- OsRuAl4 (space group C2/m, monoclinic), neutral Ru on the Os site (RuOs), supercell size: 36 atoms, reference: pure elements: PET-MAD-S 1.6 (machine-learned potential) formation energy E_f -0.4 eV
- SnGe7 (space group P3m1, trigonal), neutral Sn on the Ge site (SnGe) (site 2 of 7), tin-rich, 32 atoms/cell: DFT (LDA) (remark: doubtful: it includes the strain energy of another functional's geometry) formation energy E_f 0.1 eV
- TaWN2 (space group Imm2, orthorhombic), neutral W on the Ta site (WTa), supercell size: 32 atoms, reference: pure elements: DFT (PBE) formation energy E_f 2.3 eV
- HfTi2N3 (space group P-3m1, trigonal), neutral N vacancy (VN) (next to 6 Ti), supercell size: 24 atoms, reference: pure elements: DFT (r2SCAN) formation energy E_f 3.3 eV